[r2SCAN] PrCo2P2(101) slab (I4/mmm), terminated by P over Co: surface energy = 1.45 J/m^2
[r2SCAN] YPtAl2(010) slab (Cmcm), terminated by Y over 2 Al: surface energy = 1.46 J/m^2
[r2SCAN] Cu6TaNbS8(110) slab (P-4m2), terminated by half a layer of Cu over 4 S: surface energy = 0.50 J/m^2
[r2SCAN] anatase (TiO2), (101) face, terminated by O over Ti: surface energy = 0.70 J/m^2 [lab value: TiO2 (anatase, I41/amd): mean surface energy = 0.7 J/m²]
[r2SCAN] V3C2(10-10) slab (R-3c), terminated by V3C2 over V3C2: surface energy = 3.64 J/m^2
[r2SCAN] PrSiP3(010) slab (Pna21), terminated by P over Si2P: surface energy = 0.96 J/m^2
[r2SCAN+rVV10] Bi3PS3 (P21/m), (100) surface, ending in S over Bi: surface energy = 0.35 J/m^2
[r2SCAN] BaAu2(SO4)4(100) slab (C2/m), terminated by 2 O over S2O2: surface energy = 0.20 J/m^2